Simulation summary

- cesium vanadium trichloride (space group P63/mmc, #194), +1.5% equibiaxial strain in (0001), other strain components zero: HSE06 (remark: doubtful: the run may have ended in a false, metastable or unconverged electronic or spin state) magnetization M 0.50 μB/atom
- NiPt2Ti3Si3 (space group P3m1, #156), uniaxial strain ∥ [11-20]: +2%: r²SCAN (remark: doubtful) electron effective mass m* 2.13 m_0